Calculated properties

TiTaMoRu (F-43m) | SG4 | density of states within about 0.4 eV of the Fermi level: 0.671 states/eV per atom
Cs2HfCl4Br2 (C2/m) | r²SCAN (remark: doubtful) | hole mass (harmonic mean over directions): 2.893 m_e
TlMnSbI6 (P312), neutral interstitial H, periodic cell with 27 atoms | SCAN0 | theoretical widest gap near the Fermi level: 3.183 eV | theoretical gap between filled and empty levels: 3.183 eV | net spin moment of the cell: 14 μB | largest spin moment on one atom: 4.583 μB
ZrPdAs (P6_3/mmc), Ag atom occupying a Pd lattice site, 1/12 substitution | HSE | theoretical gap between filled and empty levels: 0.000 eV
ordered Ba0.5Sr0.5ZrO3 (Imm2) | rigid-ion Morse (force field) | volume: 14.5 Å³/atom
CaAuP (P6_3/mmc), Sn atom occupying a P lattice site, 1/8 substitution | HSE | theoretical gap between filled and empty levels: 0.000 eV
KCuC2 (P4/mmm) | v2-sregTM | mean electron mass: 0.55 m_e
ScPt5Zn4(110) surface (P4/mmm), 8.2 Å thin film | r²SCAN (remark: doubtful) | density of states within about 0.2 eV of the Fermi level: 0.457 states/eV per atom